Calculated properties

Crystal	Symmetry	System	Theory	Remark	Formation energy E_f [eV]
tetragonal Rh3Cu	#139	neutral Cu vacancy (V_Cu), Cu-rich environment, 32 atoms per supercell	DFT-HSE06	doubtful: it includes the strain energy of another functional's geometry	1.75
tetragonal RhCu	#141	neutral Cu-on-Rh antisite defect (Cu_Rh), Cu-rich environment, 32 atoms per supercell	DFT-r2SCAN	-	0.11
tetragonal Ti2InGa	#123	neutral interstitial O (O_i), 32-atom supercell, elemental reference states	r2SCAN+D3(BJ)-ATM	-	-3.12
tetragonal HfNi7As2	#139	neutral Ni vacancy (V_Ni) (4-fold site), 50-atom supercell, elemental reference states	DFT-HSE06	doubtful: it includes the strain energy of another functional's geometry	0.09
trigonal potassium hexachloroniobate(IV)	#164	neutral interstitial H (H_i), 27-atom supercell, elemental reference states	optB88-vdW	doubtful: it includes the strain energy of another functional's geometry	0.51
rhombohedral Ti2Pt2GeSi	#160	neutral Ge vacancy (V_Ge) (site 2 of 2), 48-atom supercell, elemental reference states	SCAN+rVV10	doubtful: it includes the strain energy of another functional's geometry	4.68
hexagonal ZrCuAl	#187	neutral Zr vacancy (V_Zr) (site 2 of 2), 36-atom supercell, elemental reference states	DFT-HSE06	doubtful: it includes the strain energy of another functional's geometry	3.68
hexagonal Mg14ZnGa	#187	neutral Mg vacancy (V_Mg) (next to 10 Mg and 2 Zn), 48-atom supercell, elemental reference states	DFT-r2SCAN	doubtful	0.68